First-principles data

Within r²SCAN, an H atom (neighbours Zn at 1.59 Å (which has 3 O), Zn at 1.88 Å (4 O); nearest O at 2.56 and 2.62 Å) at an O vacancy holding one H (charge 0; as H on metal; the missing O was bonded to 4 Zn; nearest metals Zn at 1.9 Å, Zn at 1.9 Å, Zn at 2.2 Å, Zn at 2.7 Å and Zn at 2.9 Å) in a-GaZnO (Ga:Zn = 1:5) (remark: not checked against measurements; a learned potential made the glass; it may ionize in a larger cell; this form is never the stable one in HSE06) is found to have an isotropic hyperfine constant A_iso of ¹H of 59.4 MHz, a ¹H A-tensor principal value (smallest by absolute value) of 56.0 MHz, an intermediate-magnitude principal value of the ¹H hyperfine tensor of 56.3 MHz and a ¹H hyperfine coupling tensor principal component (largest in magnitude) of 66.0 MHz.
An H atom (neighbours Zn at 1.67 Å (which has 3 O), In at 1.83 Å (4 O); nearest O at 2.32 and 2.72 Å) at an O vacancy with one H 3.4 Å away (charge 0; as H on metal; the missing O was bonded to 3 In and 1 Zn; the metals nearest to the vacant site are Ga at 1.7 Å, In at 1.8 Å, In at 2.3 Å, Zn at 2.9 Å and In at 3.6 Å) in amorphous In-Ga-Zn-O (In:Ga:Zn = 2:1:1) was studied in r²SCAN (remark: not checked against measurements; a learned potential made the glass; this form is never the stable one in HSE06), where its isotropic hyperfine constant A_iso of ¹H equals 10.6 MHz, its ¹H A-tensor principal value (smallest by absolute value) equals 9.2 MHz, its intermediate-magnitude principal value of the ¹H hyperfine tensor equals 9.7 MHz and its ¹H hyperfine coupling tensor principal component (largest in magnitude) equals 12.9 MHz.
Within r²SCAN, an H atom (neighbours Zn at 1.67 Å (which has 3 O), Zn at 2.00 Å (4 O); nearest O at 2.68 and 2.69 Å) at an O vacancy holding one H (charge 0; as H on metal; the missing O was bonded to 1 In and 3 Zn; nearest metals Zn at 2.0 Å, Zn at 2.0 Å, In at 2.2 Å, Zn at 2.8 Å and In at 3.0 Å) in amorphous In-Ga-Zn oxide (In:Ga:Zn = 3:1:1) (remark: not checked against measurements; a learned potential made the glass; it may ionize in a larger cell; this form is never the stable one in HSE06) is found to have an isotropic hyperfine constant A_iso of ¹H of 93.3 MHz, a ¹H A-tensor principal value (smallest by absolute value) of 91.0 MHz, an intermediate-magnitude principal value of the ¹H hyperfine tensor of 91.9 MHz and a ¹H hyperfine coupling tensor principal component (largest in magnitude) of 96.9 MHz.
Within LAK on r2SCAN geometries, an H atom (neighbours Ga at 1.55 Å (which has 3 O), In at 1.95 Å (6 O); nearest O at 2.33 and 2.38 Å) at an O vacancy with one H 3.1 Å away (charge 0; as H on metal; the missing O was bonded to 1 In and 2 Ga; the metals nearest to the vacant site are Ga at 1.9 Å, Ga at 2.2 Å, In at 2.2 Å, Ga at 2.6 Å and Ga at 3.5 Å) in a-InGaO (In:Ga = 1:1) (remark: not checked against measurements; a learned potential made the glass; it may ionize in a larger cell; this form is never the stable one in HSE06) is found to have an isotropic hyperfine constant A_iso of ¹H of 7.4 MHz, a ¹H A-tensor principal value (smallest by absolute value) of 5.6 MHz, an intermediate-magnitude principal value of the ¹H hyperfine tensor of 6.3 MHz and a ¹H hyperfine coupling tensor principal component (largest in magnitude) of 10.4 MHz.
Within HSE06 on r2SCAN geometries, an H atom (neighbours Zn at 1.64 Å (which has 3 O), In at 2.15 Å (4 O); nearest O at 2.78 and 2.79 Å) at an O vacancy holding one H (charge 0; as H on metal; the missing O was bonded to 2 In and 2 Zn; nearest metals In at 1.9 Å, Zn at 2.2 Å, In at 2.3 Å, Zn at 2.3 Å and In at 3.3 Å) in amorphous In-Ga-Zn-O (In:Ga:Zn = 4:2:3) (remark: not checked against measurements; a learned potential made the glass; this form is never the stable one in HSE06) is found to have an isotropic hyperfine constant A_iso of ¹H of 96 MHz, a ¹H A-tensor principal value (smallest by absolute value) of 93.0 MHz, an intermediate-magnitude principal value of the ¹H hyperfine tensor of 94.0 MHz and a ¹H hyperfine coupling tensor principal component (largest in magnitude) of 101 MHz.
An H atom (neighbours Ga at 1.62 Å (which has 3 O), Ga at 1.98 Å (4 O); nearest O at 2.58 and 2.62 Å) at an O vacancy holding one H (charge 0; as H on metal; the missing O was bonded to 1 In and 2 Ga; nearest metals Ga at 1.8 Å, Ga at 2.0 Å, In at 2.5 Å, In at 2.6 Å and Ga at 3.5 Å) in amorphous In-Ga-Zn-O (In:Ga:Zn = 2:3:1) was studied in r²SCAN (remark: not checked against measurements; a learned potential made the glass; it may ionize in a larger cell; this form is never the stable one in HSE06), where its isotropic hyperfine constant A_iso of ¹H equals 16.6 MHz, its ¹H A-tensor principal value (smallest by absolute value) equals 14.3 MHz, its intermediate-magnitude principal value of the ¹H hyperfine tensor equals 14.6 MHz and its ¹H hyperfine coupling tensor principal component (largest in magnitude) equals 21.0 MHz.
Within LAK on r2SCAN geometries, an H atom (neighbours Ga at 1.73 Å (which has 2 O), Zn at 1.78 Å (4 O), Zn at 2.24 Å (4 O); nearest O at 2.66 and 2.67 Å) at an O vacancy holding one H (charge 0; as H on metal; the missing O was bonded to 1 Ga and 2 Zn; nearest metals Zn at 1.6 Å, Zn at 1.8 Å, Ga at 2.2 Å, Zn at 3.3 Å and Ga at 3.3 Å) in low-density amorphous InGaZnO4 (5.53 g/cm³) (remark: not checked against measurements; a learned potential made the glass; this form is never the stable one in HSE06) is found to have an isotropic hyperfine constant A_iso of ¹H of 96 MHz, a ¹H A-tensor principal value (smallest by absolute value) of 91.0 MHz, an intermediate-magnitude principal value of the ¹H hyperfine tensor of 92.0 MHz and a ¹H hyperfine coupling tensor principal component (largest in magnitude) of 105 MHz.